DFT results

We ran HSE06 hybrid DFT on a (100) slab of Pd-Au-Ag-Sn compound Pd3Au2AgSn6 [C2/m, monoclinic] (film thickness 13.2 Å) and found that its calculated band gap is 0.00 eV.
We ran r2SCAN meta-GGA on a Zn-on-Cu substitution (site 2 of 2) in Cu3S2Te2V [Cmm2, orthorhombic] (1 of 12 replaced) and found that its substitution energy is 0.05 eV.
We ran r2SCAN meta-GGA on a (100) slab of FrNa2S4Sb [I-42m, tetragonal] (film thickness 3.7 Å) and found that its electron affinity is 3.14 eV.
We ran DFT (PBEsol) on a neutral Y vacancy in Y2MnPt3Ga4 [P-4m2] (30-atom cell) and found that its mean outward shift of the defect site's first shell of neighbours is -0.010 Å and its largest shift of a host atom is 0.105 Å.
We ran DFT (PBEsol) on In substituting for Ga in LaCo3Ga2 [P6/mmm] (1 in 12) and found that its density of states within about 0.4 eV of the Fermi level is 1.073 states/eV per atom, its spin polarisation near the Fermi level is -18.63 % and its largest spin moment on one atom is 0.446 μB.
When a neutral O vacancy (site 2 of 6) in NO2SrTa [Pm, monoclinic] (30 atoms per supercell) is calculated with DD-RSH-CAM, the calculated widest gap near the Fermi level is 0.982 eV, the calculated gap between filled and empty levels is 0.969 eV, the net spin moment of the cell is 0.000 μB and the largest spin moment on one atom is 0.000 μB. Measurements on undoped NO2SrTa (I4/mcm) find an optical gap of 2.1 eV (powder, diffuse reflectance onset).
When AsNi3S [Pmc21, orthorhombic] is calculated with PET-OMat-S (machine-learned potential) (remark: without LO-TO splitting), the highest zone-center phonon frequency is 394 cm⁻¹.
When a neutral As vacancy in YAsTe [P4/nmm] (48-atom cell, from the pure elements) is calculated with r2SCAN+SOC (remark: doubtful: it includes the strain energy of another functional's geometry), the formation energy is 1.01 eV.
When a (11-20) slab of KScSe2 (potassium scandium selenide) [R3m, rhombohedral] (film thickness 9.8 Å) is calculated with HSE06 hybrid DFT, the surface energy is 0.51 J/m².
When the (010) surface of Sr2Ni2As2N [C2/m] (4.0 Å film) is calculated with HSE06 hybrid DFT, the density of states within about 0.2 eV of the Fermi level is 0.297 states/eV per atom.
When a (11-20) slab of KIrF6 (potassium iridium fluoride) [R-3m, rhombohedral] (film thickness 3.8 Å) is calculated with r2SCAN+rVV10, the electron affinity is 6.78 eV.
When the Cu-Sn compound Cu3Sn [P63/mmc, hexagonal] is calculated with WC, the density of states within about 0.4 eV of the Fermi level is 0.260 states/eV per atom.
We ran PET-OMat-S (machine-learned potential) on Ag2HgSeSiTe3 [Cm, monoclinic] and found that its lowest optical phonon at the zone centre (negative if imaginary) is 19.72 cm⁻¹.
When a (100) slab of UVC2 (uranium vanadium carbide) [Pnma, orthorhombic] (film thickness 5.5 Å) is calculated with CHGNet 0.3.0 (machine-learned potential), the surface energy is 2.43 J/m².
We ran HSE06 hybrid DFT on Ni substituting for Co in TaRuCoAl [F-43m] (1 in 8) (remark: doubtful) and found that its substitution energy is 0.09 eV.
We ran rVV10 on a freestanding sheet of Nb2S7Se3Sn3 [Cm, monoclinic] (1 layer thick) and found that its ionization potential is 5.89 eV.
We ran HSE06 hybrid DFT on a (11-20) slab of AsLa2Pd2Si [P-6m2, hexagonal] (film thickness 4.3 Å) and found that its density of states within about 0.2 eV of the Fermi level is 0.551 states/eV per atom.
When a neutral As vacancy in SrAg6As2 (strontium silver arsenide) [P4/mmm, tetragonal] (vs. pure elements, 36 atoms/cell) is calculated with optB88-vdW (remark: doubtful: it includes the strain energy of another functional's geometry), the formation energy is 0.44 eV.
We ran PET-OMAD-S+D3(BJ) (machine-learned potential) on AsRhTe [Pca21, orthorhombic] and found that its lowest optical phonon at the zone centre (negative if imaginary) is 94.22 cm⁻¹.
When a (100) slab of ordered PdGe0.5Si0.5 [P21, monoclinic] (film thickness 14.8 Å) is calculated with HSE03, the density of states within about 0.2 eV of the Fermi level is 0.298 states/eV per atom.
When NbCrGaC (niobium chromium gallium carbide) [P63mc, hexagonal] is calculated with DFT (PBEsol), the lattice constant a is 3.007 Å, the lattice constant c is 12.79 Å, the density is 7.511 g/cm³, the mean distance to the nearest neighbour is 2.179 Å and the shortest distance between two atoms is 1.962 Å.
We ran r2SCAN meta-GGA on a neutral Sr vacancy in Sr-Mg-Zn compound SrMg4Zn [Pmma, orthorhombic] (48 atoms per supercell) and found that its density of states within about 0.4 eV of the Fermi level is 0.460 states/eV per atom.
We ran DFT-LDA on a neutral Mn antisite on the vanadium site (next to 1 Cr, 4 Mn and 9 V) in V-Cr-Mn compound V4CrMn [P4/mmm, tetragonal] (vs. pure elements, 24 atoms/cell) (remark: doubtful: it includes the strain energy of another functional's geometry) and found that its formation energy is 0.19 eV.
We ran r2SCAN+D3(BJ) on a sheet of NbSe2Cl2 [P-1] (2 layers) and found that its mean electron effective mass is 2.95 electron masses.
When a (010) slab of CGe6Si [Cm, monoclinic] (film thickness 5.6 Å) is calculated with optB88-vdW, the density of states within about 0.2 eV of the Fermi level is 0.332 states/eV per atom.
We ran r2SCAN meta-GGA on a Sn-on-Al substitution (site 3 of 4) in Al4Hf2ZrC6 (aluminum hafnium zirconium carbide) [R3m, rhombohedral] (1 of 16 replaced) and found that its density of states within about 0.4 eV of the Fermi level is 0.113 states/eV per atom.
We ran DFT (PBEsol) on the neutral C interstitial in La-Ag-Zn compound LaAg4Zn8 [C2/m, monoclinic] (26 atoms per supercell) and found that its largest shift of a host atom is 0.147 Å.
We ran MACE-MPA-0 (machine-learned potential) on a (100) slab of W-Co-Pt compound WCoPt2 [I4/mmm, tetragonal] (film thickness 5.7 Å) and found that its surface energy is 2.32 J/m².
When a freestanding sheet of As2SeTe2 [R-3m, rhombohedral] (3L) is calculated with rVV10, the cleavage energy is 0.45 J/m².
We ran DFT (PBEsol) on Fe15GaGe4 (iron gallium germanide) [P4/mmm, tetragonal] and found that its elastic constant C13 is 182.6 GPa, its elastic constant C33 is 261.0 GPa, its elastic constant C44 is 125.0 GPa, its largest spin moment on one atom is 2.299 μB and its Poisson's ratio (Hill average) is 0.333.
When the (110) surface of YScAuAg [F-43m] (9.8 Å film) is calculated with mBEEF, the work function is 3.47 eV.
We ran WC on Br substituting for Te in Co2AuTe4 [I41/amd] (1 in 16) (remark: doubtful: it includes the strain energy of another functional's geometry) and found that its substitution energy is 0.10 eV.